Computed values

* rhombohedral YScO₂ (R3̄m, no. 166), neutral Y-on-Sc antisite (Y_Sc), 28 atoms per supercell, pure elements as reference: MACE-MPA-0 (machine-learned potential) defect formation energy -0.01 eV
* Ti2Nb3CN4 (P-6m2), neutral N-on-C antisite, 40-atom cell, from the pure elements: SG4 (remark: doubtful: it includes the strain energy of another functional's geometry) defect formation energy -2.54 eV
* La3Y2Sn3 (P63/mcm), neutral Y-on-Sn antisite, 32-atom cell, from the pure elements: MACE-MPA-0 (machine-learned potential) defect formation energy 2.68 eV
* rhombohedral Sc₄Ag₂ZnAl (R3̄m, no. 166), neutral Al vacancy (V_Al), 32 atoms per supercell, pure elements as reference: HSE06 (remark: doubtful: it includes the strain energy of another functional's geometry) defect formation energy 2.08 eV
* tetragonal KBa₃Nb₄O₁₂ (P4/mmm, no. 123), neutral Nb self-interstitial (Nbᵢ), 40 atoms per supercell, pure elements as reference: r²SCAN defect formation energy 6.82 eV
* tetragonal CaMgLa₂ (P4mm, no. 99), neutral O at an interstitial site (Oᵢ), 32 atoms per supercell, pure elements as reference: PBEsol defect formation energy -5.49 eV
* orthorhombic Ge₂Si₃ (Imma, no. 74), neutral Ge vacancy (V_Ge) (next to 2 Ge and 2 Si), supercell size: 50 atoms, chemical potential limit: Ge-rich: r²SCAN defect formation energy 3.48 eV
* monoclinic WMoS₂Te₂ (Pm, no. 6), neutral S-on-Te antisite (S_Te) (site 4 of 4), 24 atoms per supercell, pure elements as reference: MACE-MPA-0 (machine-learned potential) (remark: doubtful: it includes the strain energy of another functional's geometry) defect formation energy -1.17 eV